DFT results

| Formula | Symmetry | System | Theory | Remark | Result |
|---|---|---|---|---|---|
| monoclinic C₄H₅N₂O₃P | P2₁/c, No. 14 | at 2 GPa | DFT (r2SCAN) | doubtful | hole effective mass (harmonic mean over directions) 2.322 m0 |
| rhombohedral MoSc₆O₁₂ | R3̄, No. 148 | - | DFT (PBEsol) | - | hole effective mass (harmonic mean over directions) 1.085 m0; VRH shear modulus G 75.82 GPa; VRH-averaged elastic modulus E 198.8 GPa; c11 261.7 GPa; c12 137.6 GPa |
| triclinic CuNa₂AsO₄ | P1, No. 1 | - | DFT (r2SCAN) | doubtful | hole effective mass (harmonic mean over directions) 6.314 m0 |
| Cs3PSeS2 | Cc | - | DFT (PBEsol) | doubtful | hole effective mass (harmonic mean over directions) 1.859 m0 |
| monoclinic CdLiI₃ | C2/m, No. 12 | - | vdW-DF3-opt1 | - | hole effective mass (harmonic mean over directions) 0.754 m0 |
| trigonal Al₃In₃P₂As₄ | P3m1, No. 156 | +1.5% biaxial strain in the (0001) plane, other dimensions held | DFT (r2SCAN) | - | hole effective mass (harmonic mean over directions) 0.200 m0; total energy per atom referenced to zero strain 5.594 meV atom⁻¹; mean in-plane normal stress in the tension-positive convention 2.368 GPa |
| chalcopyrite lithium thioindate | I4̄2d, No. 122 | - | OFR2 | - | hole effective mass (harmonic mean over directions) 0.679 m0 |
| ZnAs2Te | R3m | +0.5% biaxial strain in the (0001) plane | v2-sregTM | - | hole effective mass (harmonic mean over directions) 0.255 m0 |
| orthorhombic Be₂HgMgCd₄Te₈ | Imm2, No. 44 | - | DFT (PBEsol) | - | hole effective mass (harmonic mean over directions) 0.200 m0 |
| ilmenite-type zinc metasilicate | - | +3.6% uniaxial strain along [0001] | SOGGA | doubtful | hole effective mass (harmonic mean over directions) 1.735 m0 |
| ScAl3N4 | R3m | - | DFT (LDA) | doubtful | hole effective mass (harmonic mean over directions) 1.038 m0 |
| α-niobium dioxide | - | - | WC | - | hole effective mass (harmonic mean over directions) 2.537 m0 |
| cubic BaKSb | F4̄3m, No. 216 | - | DFT (PBEsol) | doubtful | hole effective mass (harmonic mean over directions) 1.048 m0 |
| triclinic GaHgBr₄ | P1̄, No. 2 | - | r2SCAN+D3(BJ) | - | hole effective mass (harmonic mean over directions) 1.234 m0 |
| monoclinic ZrBi₃AuNa₂S₈ | C2/m, No. 12 | - | WC | - | hole effective mass (harmonic mean over directions) 0.370 m0 |
| tetragonal scheelite bismuth vanadate | - | - | WC | - | hole effective mass (harmonic mean over directions) 1.187 m0 |